[r2SCAN+D3(BJ)-ATM] Pt₄CuAgGa₂ in Cmmm, orthorhombic: cell volume per atom = 14.5 Å3/atom
[r2SCAN meta-GGA] NbVPt₈ in Cmmm, orthorhombic: lowest optical phonon frequency at Γ (imaginary shown as negative) = 55.90 1/cm